First-principles data

r2SCAN+rVV10 run on Bi4As3Se(001) (Pm) finished: surface energy σ = 0.4 J m⁻²
DFT-HSE06 run on Cd3BeTe4 (P-43m) finished: calculated band gap = 2.1 eV
RPBE run on CoGa3(111) (P4_2/mnm) finished: ΔE_H (RPBE) = -0.21 eV, ΔE_S (RPBE) = -1.238 eV, ΔE_H* − ΔE_S* (RPBE) = 1.02 eV
r2SCAN+rVV10 run on gallium iodate (Ga(IO3)3) (P6_3), (11-20) face (remark: perhaps lowered by a distortion) finished: surface energy σ = 0.7 J m⁻²
r2SCAN+rVV10 run on Li8NbO6(001) (P-1) finished: surface energy σ = 0.6 J m⁻²
DFT-r2SCAN run on Rh2Si(101) (I4/mcm) finished: surface energy σ = 2.0 J m⁻²
r2SCAN, against HSE06's band edges run on cubic perovskite strontium metasilicate, Fe_Si defect finished: donor energy level below the bottom of the conduction band = 3.94 eV, acceptor level position above Ev = 0.80 eV, distance of the deepest charge transition level from the closer band edge = 1.00 eV
an optimally tuned hybrid (PBE-based) run on Ca2SnO4 (Pbam) finished: SR exact-exchange weight from optimal tuning = 25.1 %, WF spread Ω for the orbital used to tune the hybrid = 1.05 Å²